Computed values

Ge$_2$Sb$_2$Te$_5$ (P$\bar{1}$), P$\bar{1}$-ordered, unlike-pair fraction 61% by DFT-PBE => average volume per atom 32.4 A^3/atom
HfWO$_5$ (I4mm) by DFT-PBE => average volume per atom 19.7 A^3/atom